Simulation summary

We ran PBEsol+DMFT on BaMg2LaFe in P4/mmm (-2% biaxial strain in the (001) plane) and found that its highest long-lived on-site d-electron moment in the paramagnetic (PM) phase is 0.577 Bohr magnetons, its largest instantaneous d-shell magnetic moment is 1.772 Bohr magnetons and its quasiparticle mass enhancement is 1.353.
We ran r²SCAN+rVV10 on TaCo5 in C2/m and found that its volume per atom is 12 A^3/atom.
When ScWN3 in C2/m (lattice fixed to that of YWN3) is calculated with hybrid DFT (HSE06), the calculated smallest valence-to-conduction band gap at the same k-point is 1.540 eV.
When PbB2SnO6 in R-3 is calculated with DFT (r2SCAN), the calculated electronic band gap is 4.0 eV.
We ran DFT (r2SCAN) on Co2PtCu2Al3 in Pmm2 and found that its density of states within about 0.2 eV of the Fermi energy is 0.403 states/eV per atom.
When Na2BaNb2O7 in I4/mmm is calculated with MACE-MPA-0 (machine-learned potential), the volume per atom is 14 A^3/atom.
When Mn5Ru in Amm2 is calculated with r²SCAN+rVV10, the enthalpy of formation is 0.4 eV atom⁻¹.
When Ti4AlC2O in P-6m2 is calculated with HISS, the calculated electronic band gap is 0.0 eV.
When CsNiRhCl6 in P-31m is calculated with r²SCAN+rVV10, the largest single-site spin moment (m_max) is 1.453 Bohr magnetons.
When Nb3Cr3Ge2 in R32 is calculated with PET-OMat-S (machine-learned potential), the elastic stiffness coefficient c44 is 79.83 GPa, the ν (Hill average) is 0.318, the longitudinal wave speed c_L in a polycrystal is 5.925 km s⁻¹, the S-wave velocity of the polycrystalline material is 3.060 km s⁻¹ and the elastic-constant Debye temperature T_D is 416.1 K.
We ran DFT-LDA on Fe6BSi2 in P-62m ((0001) in-plane biaxial strain of +3%) and found that its density of states within about 0.2 eV of the Fermi energy is 0.829 states/eV per atom, its spin polarization near the Fermi level is -40.59 % and its largest single-site spin moment (m_max) is 2.046 Bohr magnetons.
When ZrHf2Al4 in I4/mmm is calculated with SevenNet-0 (machine-learned potential), the volume per atom is 19 A^3/atom.
We ran PET-OMAD-S+D3(BJ) (machine-learned potential) on CaZrSeO6 in P312 and found that its volume per atom is 12 A^3/atom.
We ran optPBE-vdW on SnI3 in R-3 and found that its volume per atom is 50 A^3/atom.
When Ta3AgAu in Fmm2 (ordered Fmm2 structure) is calculated with hybrid DFT (HSE06) (remark: doubtful: it includes the strain energy of another functional's geometry), the enthalpy of formation is 0.0 eV atom⁻¹.
When In5GaAl2N4P4 in Pm is calculated with hybrid DFT (HSE06), the calculated electronic band gap is 0.0 eV.